First-principles data

At the MACE-MPA-0 (machine-learned potential) level, B2 MnPd (remark: not the ground state) shows a bulk modulus of 147 GPa. According to DFT (PBEsol), C$_3$GeSi$_4$ (Cm) (-1.5% uniaxial strain along [100]) has a longest distance from Si to its first shell of neighbours of 2.102 Å and a mean transverse strain of 0.375 %.